tetragonal Mo2Mn intermetallic (I4/mmm) by GGA-PBEsol (remark: not the ground state) => volume 14 Å^3/atom